Calculated properties

CH3NCCH adsorbed on Al-terminated RuAl(100) / optB88-vdW//rev-vdW-DF2 (remark: the same calculation in rev-vdW-DF2 missed its lab check) / formation energy relative to CH<sub>4</sub>(g), NH<sub>3</sub>(g) and H<sub>2</sub>(g): 3.35 eV
(0001)-oriented graphite, one impact of a neutral 30 eV Ar atom, incident along the normal, on a line that passes 0.70 Å from C at the top and 0.72 Å from C at the top, slab at 0 K / r2SCAN molecular dynamics (remark: not checked against measurements; one trajectory, not a mean) / outgoing kinetic energy of the scattered argon projectile: 2.12 eV / energy ratio E<sub>1</sub>/E<sub>0</sub> of the scattered Ar projectile: 7.1 % / polar emission angle of reflected argon, measured from the target normal: 2 ° / Ar scattering angle on reflection (0 = undeflected): 178 °
β-CSi, tungsten incorporated on the carbon sublattice (WC), q = +2, W relaxed off-site, no electron–phonon scattering, defect density 1e20 cm⁻³ / HSE06 (partly with r2SCAN force constants) + T-matrix and Boltzmann transport (remark: the same calculation in r2SCAN missed its lab check on dopants that give free carriers; the defect's scattering is probably a little low; may not be converged in the phonon mesh; from a small supercell, whose images affect the defect strongly) / lattice thermal conductivity (T = 300 K, boundary mean free path Λ<sub>b</sub> = 20 nm): 26.3 W m⁻¹ K⁻¹ / lattice thermal conductivity (T = 300 K, boundary mean free path Λ<sub>b</sub> = 100 nm): 49.2 W m⁻¹ K⁻¹ / lattice thermal conductivity (T = 300 K, boundary mean free path Λ<sub>b</sub> = 1000 nm): 68.9 W m⁻¹ K⁻¹
a 5-atom Pt cluster on a free monolayer of MoS2, with one top S in 16 missing, lowest form found, unreacted with the surface / rev-vdW-DF2 (remark: the same calculation in r2SCAN+rVV10 missed its lab check; each separated part has a vacancy of its own) / energy gain per atom on clustering of isolated adatoms (positive if clustering is favourable): -1.14 eV / reaction energy for cluster(N) → cluster(N−1) + isolated adatom, all adsorbed: -1.16 eV / energy cost of dividing into two surface-bound clusters with 3 and 2 atoms: 0.14 eV